Simulation summary

[DFT-LDA] RuSn2 [I4/mcm]: D(E) averaged from about 0.4 eV below to about 0.4 eV above EF = 0.657 states/eV per atom
[GGA-PBEsol] LaPtPdIn [P-6m2] (remark: without LO-TO splitting): highest phonon wavenumber at q = 0 (without LO–TO splitting) = 169 cm⁻¹
[SevenNet-0 (machine-learned potential)] (11-20) PdNi3In6 surface [P3m1], 8.8 Å thick layer: surface energy per unit area = 0.6 J/m²
[r²SCAN+rVV10] (10-10) FeCo8Ni3 surface [P-31m], 11.1 Å thick layer: D(E) averaged from about 0.2 eV below to about 0.2 eV above EF = 0.803 states/eV per atom, spin polarisation in the vicinity of the Fermi level = -67.60 %, largest on-site spin moment = 2.891 Bohr magnetons
[GGA-PBEsol] Pt3Ni7 [C2/m]: frequency of the lowest Γ-point optical mode (negative values denote imaginary frequencies) = 86.21 cm⁻¹
[r2SCAN meta-GGA] Pb2Sn4Se5Te [P3m1], Sb substituting for Sn (Sb_Sn) (site 2 of 4), 1-in-12 replacement: a-axis lattice constant = 4.283 Å, c lattice constant = 22.00 Å, mean dopant-site bond length (CN = 6) = 2.973 Å, volume change per atom = -0.393 %
[DFT-LDA] Ga3Al2BAs6 [P3m1], Si substituting for Al (Si_Al) (site 1 of 2), 1-in-6 replacement (remark: doubtful: it includes the strain energy of another functional's geometry): substitution energy = 1.5 eV
[r2SCAN meta-GGA] InGa4AlSb6 [Pm], neutral Al-on-Sb antisite (Al_Sb) (site 5 of 6), 24 atoms per supercell, pure elements as reference: energy of formation = 1.6 eV